[PBEsol on rescaled r2SCAN geometries] TaB2 (P6/mmm), O trapped at a vacancy of Ta, O next to 2 B (remark: not checked against measurements; the real crystal is probably full of vacancies, unlike this ideal one): Eb of interstitial O to the vacancy (no ZPE, Eb > 0 for attraction) = 1.21 eV, vacancy trap binding energy for the oxygen interstitial (attraction positive, r2SCAN ZPVE included) = 1.22 eV
[r2SCAN+rVV10 on rescaled r2SCAN geometries] vanadium carbide (VC) (Fm-3m), O bound to the V vacancy, O next to 5 V, host C displaced off the lattice sites (remark: not checked against measurements; run without spin, though r2SCAN would give the crystal moments; the lone vacancy reconstructs, with host C displaced off the lattice sites): Eb of interstitial O to the vacancy (no ZPE, Eb > 0 for attraction) = 3.84 eV, vacancy trap binding energy for the oxygen interstitial (attraction positive, r2SCAN ZPVE included) = 3.83 eV